| Formula | Symmetry | Case | Theory | Remark | Result | measured |
|---|---|---|---|---|---|---|
| ZrSi3O8 | P-4m2 | +3% biaxial strain in the (001) plane | DFT-PBEsol | doubtful | orientationally averaged effective hole mass (harmonic average) 2.163 m₀; strain energy per atom 10.23 meV per atom | - |
| SnGe2N4 | R3m, no. 160 | shear strain of +3.6% between the [1-100] and [11-20] directions | GLLB-SC | doubtful | orientationally averaged effective hole mass (harmonic average) 1.171 m₀ | - |
| WMoS2Se2 | Pm, no. 6 | +2% biaxial strain in (001), no Poisson relaxation | PBE+D3(BJ) | - | orientationally averaged effective hole mass (harmonic average) 0.737 m₀; strain energy per atom 11.73 meV per atom; mean in-plane normal stress in the tension-positive convention 4.824 GPa | - |
| ScNbO4 | Cmmm | +2.4% shear strain between [100] and [001] | AM05 | - | orientationally averaged effective hole mass (harmonic average) 2.188 m₀; strain energy per atom 2.552 meV per atom; τ_shear 2.842 GPa | - |
| β-GaSe | P63/mmc | - | PBE+D3(BJ) | - | orientationally averaged effective hole mass (harmonic average) 0.215 m₀ | hole mass 0.2 m_e (hexagonal, along c) |
| ordered In0.75Al0.25P | Cm, no. 8 | - | DFT-r2SCAN | - | orientationally averaged effective hole mass (harmonic average) 0.245 m₀ | - |
| Cd3S2Se | P3m1, no. 156 | (0001) biaxial strain, ε = -1.5% | DFT-PBE | - | orientationally averaged effective hole mass (harmonic average) 0.308 m₀; strain energy per atom 3.552 meV per atom; mean in-plane normal stress in the tension-positive convention -1.320 GPa | - |
| InAl3P4 | P3m1 | +3% biaxial strain in the (11-20) plane, other dimensions held | DFT-PBEsol | - | orientationally averaged effective hole mass (harmonic average) 0.319 m₀ | - |